Computed values

β-germanium telluride, neutral vacancy on the tellurium sublattice, 32-atom supercell / WC (remark: doubtful) / DOS within ~0.4 eV of E_F 0.226 states/eV per atom